DFT results

[MACE-MPA-0 (machine-learned potential)] WC-type NbN (P-6m2), Pd substituting for Nb, 1 in 18: ΔE_sub = 3.61 eV
[HSE06] Zr5C3Sn2 (C2/m), S substituting for C (site 2 of 2), 1 in 9 (remark: doubtful: it includes the strain energy of another functional's geometry): ΔE_sub = -0.29 eV
[PBEsol] Ba3ScRu2O9 (P-3m1), La substituting for Ba (site 1 of 2), 1 in 6: ΔE_sub = -1.33 eV
[TM] InN₄ScY₂ (C2/m), Mg substitutional on In, site fraction 1/4 (remark: doubtful: it includes the strain energy of another functional's geometry): ΔE_sub = -0.55 eV
[PBEsol+D3] Ga₂S₃ (gallium(III) sulfide) (I4₁md), Al substitutional on Ga, site fraction 1/16 (remark: doubtful: it includes the strain energy of another functional's geometry): ΔE_sub = -0.89 eV
[r2SCAN] AlAs₇Ga₆ (I4̄m2), S substitutional on As (site 4 of 4), site fraction 1/14: ΔE_sub = 0.47 eV
[r2SCAN] AlAs (aluminum arsenide), Br substitutional on As, site fraction 1/27 (remark: doubtful): ΔE_sub = 2.61 eV
[r2SCAN] BiInMn₂O₆ (R3), Sn substitutional on Bi, site fraction 1/4: ΔE_sub = -0.65 eV